DFT results

At the DFT-PBEsol level, Ga₂TeS₅ (P1) shows an E_f of -0.4 eV per atom.
At the DFT-r2SCAN level, a substitutional Mn impurity at the Zn site in zinc metasilicate (Ibam) (1 out of 8) shows a net spin magnetic moment per cell of 5 Bohr magnetons and a largest single-site spin moment (m_max) of 4.199 Bohr magnetons.
According to N12-SX, Sc₂ZrN₃ (P3̄m1) has an electronic density of states near the Fermi level (within about 0.4 eV) of 0.139 states/eV per atom.
According to DFT-r2SCAN, a substitutional Nb impurity at the Ti site in Cu3Au-type TiIr₃ (1 out of 8) has an electronic density of states near the Fermi level (within about 0.4 eV) of 0.666 states/eV per atom.